With r2SCAN, we obtain for MnY2Si2 in C2/m, no. 12 a stiffness coefficient c11 of 150 GPa, a stiffness coefficient c12 of 55.3 GPa, a stiffness coefficient c13 of 37.5 GPa, a stiffness coefficient c22 of 182 GPa, a stiffness coefficient c23 of 42.7 GPa and a stiffness coefficient c33 of 190 GPa.
With r2SCAN, we obtain for IrMoTi2 in Fm-3m, no. 225 a stiffness coefficient c11 of 374 GPa, a stiffness coefficient c12 of 145 GPa and a stiffness coefficient c44 of 78.7 GPa.
Calculations on In3ScY2Se6 in C2/m, no. 12 with r²SCAN+rVV10 yield a stiffness coefficient c44 of 27.0 GPa, a stiffness coefficient c55 of 27.1 GPa, a stiffness coefficient c66 of 29.1 GPa, a stiffness coefficient c15 of -10.7 GPa, a stiffness coefficient c25 of 10.9 GPa and a stiffness coefficient c35 of 0.2 GPa.
With r²SCAN+rVV10, we obtain for NaEu(C2O4)(SO3)·3H2O in P-1, no. 2 a stiffness coefficient c44 of 24.7 GPa, a stiffness coefficient c55 of 9.7 GPa, a stiffness coefficient c66 of 10.3 GPa, a stiffness coefficient c14 of -1.0 GPa, a stiffness coefficient c15 of -1.9 GPa and a stiffness coefficient c16 of -0.7 GPa.
Calculations on IrAuTe2 in R-3m, no. 166 with r²SCAN+rVV10 yield a stiffness coefficient c11 of 128 GPa, a stiffness coefficient c12 of 50.2 GPa, a stiffness coefficient c13 of 65.2 GPa, a stiffness coefficient c33 of 257 GPa, a stiffness coefficient c44 of 7.6 GPa and a stiffness coefficient c14 of -0.2 GPa.
Calculations on Zn2Sr in I4_1/amd, no. 141 with r2SCAN yield a stiffness coefficient c11 of 41.2 GPa, a stiffness coefficient c12 of 37.3 GPa, a stiffness coefficient c13 of 38.4 GPa, a stiffness coefficient c33 of 54.0 GPa, a stiffness coefficient c44 of 16.0 GPa and a stiffness coefficient c66 of 18.3 GPa.
Calculations on Bi2Pd3Ca2 in C2/m, no. 12 with r2SCAN yield a stiffness coefficient c44 of 24.4 GPa, a stiffness coefficient c55 of 16.6 GPa, a stiffness coefficient c66 of 15.9 GPa, a stiffness coefficient c15 of 4.1 GPa, a stiffness coefficient c25 of -4.6 GPa and a stiffness coefficient c35 of 8.6 GPa.
Calculations on SnGaPd6Ba2 in C2/m, no. 12 with r2SCAN yield a stiffness coefficient c11 of 106 GPa, a stiffness coefficient c12 of 59.9 GPa, a stiffness coefficient c13 of 58.6 GPa, a stiffness coefficient c22 of 106 GPa, a stiffness coefficient c23 of 56.9 GPa and a stiffness coefficient c33 of 115 GPa.
With r2SCAN, we obtain for Rh2LaGeP in P4/nmm, no. 129 a stiffness coefficient c11 of 218 GPa, a stiffness coefficient c12 of 105 GPa, a stiffness coefficient c13 of 134 GPa, a stiffness coefficient c33 of 219 GPa, a stiffness coefficient c44 of 80.8 GPa and a stiffness coefficient c66 of 47.8 GPa.
With r2SCAN, we obtain for Ba3Sc(CO3)F7 in Cmcm a stiffness coefficient c44 of 39.9 GPa, a stiffness coefficient c55 of 13.4 GPa and a stiffness coefficient c66 of 33.2 GPa.
Calculations on HfBa2As3 in Cmcm, no. 63 with r²SCAN+rVV10 yield a stiffness coefficient c44 of 33.7 GPa, a stiffness coefficient c55 of 28.6 GPa and a stiffness coefficient c66 of 13.6 GPa.
Calculations on AgCuPd2F8 in P-1 with r2SCAN yield a stiffness coefficient c24 of -17.4 GPa, a stiffness coefficient c25 of 4.3 GPa, a stiffness coefficient c26 of -6.0 GPa, a stiffness coefficient c34 of -17.3 GPa, a stiffness coefficient c35 of -7.3 GPa and a stiffness coefficient c36 of 0.8 GPa.
Calculations on SiSeS in P2_1/c, no. 14 with r²SCAN+rVV10 yield a stiffness coefficient c44 of 19.9 GPa, a stiffness coefficient c55 of 11.1 GPa, a stiffness coefficient c66 of 9.8 GPa, a stiffness coefficient c15 of 3.0 GPa, a stiffness coefficient c25 of -6.1 GPa and a stiffness coefficient c35 of -11.5 GPa.
Calculations on In5Ru2Y4 in P2/m, no. 10 with r2SCAN yield a stiffness coefficient c44 of 36.8 GPa, a stiffness coefficient c55 of 32.8 GPa, a stiffness coefficient c66 of 35.9 GPa, a stiffness coefficient c15 of -10.5 GPa, a stiffness coefficient c25 of -1.2 GPa and a stiffness coefficient c35 of 4.5 GPa.
Calculations on Mn3Mo3B8 in Pmm2, no. 25 with r2SCAN yield a stiffness coefficient c11 of 573 GPa, a stiffness coefficient c12 of 140 GPa, a stiffness coefficient c13 of 141 GPa, a stiffness coefficient c22 of 457 GPa, a stiffness coefficient c23 of 145 GPa and a stiffness coefficient c33 of 524 GPa.
Calculations on La5LiSi4ON10 in P1, no. 1 with r2SCAN yield a stiffness coefficient c45 of -3.3 GPa, a stiffness coefficient c46 of 7.1 GPa and a stiffness coefficient c56 of 4.8 GPa.
Calculations on Y6SiAs2Te3 in C2/m, no. 12 with r²SCAN+rVV10 yield a stiffness coefficient c46 of -8.7 GPa.
With r2SCAN, we obtain for IrGeP in Pmn2_1, no. 31 a stiffness coefficient c44 of 159 GPa, a stiffness coefficient c55 of 80.6 GPa and a stiffness coefficient c66 of 150 GPa.
With r2SCAN, we obtain for AlMnB in C2/m, no. 12 a stiffness coefficient c11 of 424 GPa, a stiffness coefficient c12 of 32.5 GPa, a stiffness coefficient c13 of 85.5 GPa, a stiffness coefficient c22 of 240 GPa, a stiffness coefficient c23 of 85.0 GPa and a stiffness coefficient c33 of 269 GPa.
Calculations on Zn2Ca4N in I4_1/amd, no. 141 with r2SCAN yield a stiffness coefficient c11 of 83.0 GPa, a stiffness coefficient c12 of 28.3 GPa, a stiffness coefficient c13 of 29.1 GPa, a stiffness coefficient c33 of 53.5 GPa, a stiffness coefficient c44 of 29.7 GPa and a stiffness coefficient c66 of 32.2 GPa.
Calculations on Ni7Pt2Cu in P-1 with r2SCAN yield a stiffness coefficient c44 of 95.2 GPa, a stiffness coefficient c55 of 97.2 GPa, a stiffness coefficient c66 of 82.3 GPa, a stiffness coefficient c14 of 12.1 GPa, a stiffness coefficient c15 of 6.3 GPa and a stiffness coefficient c16 of -33.2 GPa.
Calculations on Sn2Zr3S8 in C2/m, no. 12 with r²SCAN+rVV10 yield a stiffness coefficient c11 of 78.1 GPa, a stiffness coefficient c12 of 24.8 GPa, a stiffness coefficient c13 of 35.2 GPa, a stiffness coefficient c22 of 95.2 GPa, a stiffness coefficient c23 of 42.5 GPa and a stiffness coefficient c33 of 88.0 GPa.
With r2SCAN, we obtain for In7Mg3 in C2/m, no. 12 a stiffness coefficient c46 of 0.1 GPa.
Calculations on Zn5Ag5Y2 in Pmmm, no. 47 with r2SCAN yield a stiffness coefficient c44 of 38.3 GPa, a stiffness coefficient c55 of 33.4 GPa and a stiffness coefficient c66 of 33.1 GPa.
With r2SCAN, we obtain for NiHfAs2 in P4/nmm, no. 129 a stiffness coefficient c11 of 221 GPa, a stiffness coefficient c12 of 98.4 GPa, a stiffness coefficient c13 of 115 GPa, a stiffness coefficient c33 of 201 GPa, a stiffness coefficient c44 of 68.7 GPa and a stiffness coefficient c66 of 70.1 GPa.
Calculations on thortveitite-type Mg2As2O7 in C2/m with r2SCAN yield a stiffness coefficient c11 of 174 GPa, a stiffness coefficient c12 of 71.6 GPa, a stiffness coefficient c13 of 82.0 GPa, a stiffness coefficient c22 of 174 GPa, a stiffness coefficient c23 of 102 GPa and a stiffness coefficient c33 of 213 GPa.
Calculations on brownmillerite-type Fe2Sr2O5 in Ima2, no. 46 with r²SCAN+U yield a stiffness coefficient c11 of 188 GPa, a stiffness coefficient c12 of 112 GPa, a stiffness coefficient c13 of 92.8 GPa, a stiffness coefficient c22 of 204 GPa, a stiffness coefficient c23 of 68.0 GPa and a stiffness coefficient c33 of 213 GPa.
With r2SCAN, we obtain for BaTiOF4 in Pbcm a stiffness coefficient c11 of 61.8 GPa, a stiffness coefficient c12 of 45.3 GPa, a stiffness coefficient c13 of 43.8 GPa, a stiffness coefficient c22 of 138 GPa, a stiffness coefficient c23 of 38.1 GPa and a stiffness coefficient c33 of 130 GPa.
Calculations on CuScHfS4 in Imma with r2SCAN yield a stiffness coefficient c44 of 46.6 GPa, a stiffness coefficient c55 of 47.8 GPa and a stiffness coefficient c66 of 30.0 GPa.
With r²SCAN+U, we obtain for FeB2O4 in P-1, no. 2 a stiffness coefficient c24 of 17.9 GPa, a stiffness coefficient c25 of 29.3 GPa, a stiffness coefficient c26 of 30.3 GPa, a stiffness coefficient c34 of -7.0 GPa, a stiffness coefficient c35 of 13.2 GPa and a stiffness coefficient c36 of 11.9 GPa.
With r²SCAN+rVV10, we obtain for Cs2S5 in P212121 a stiffness coefficient c11 of 24.6 GPa, a stiffness coefficient c12 of 8.3 GPa, a stiffness coefficient c13 of 9.4 GPa, a stiffness coefficient c22 of 32.4 GPa, a stiffness coefficient c23 of 7.5 GPa and a stiffness coefficient c33 of 22.0 GPa.
Calculations on C6H10N3O11P2Tb in C2/c, no. 15 with r²SCAN+rVV10 yield a stiffness coefficient c44 of 13.8 GPa, a stiffness coefficient c55 of 23.4 GPa, a stiffness coefficient c66 of 4.9 GPa, a stiffness coefficient c15 of -18.0 GPa, a stiffness coefficient c25 of 3.8 GPa and a stiffness coefficient c35 of -8.6 GPa.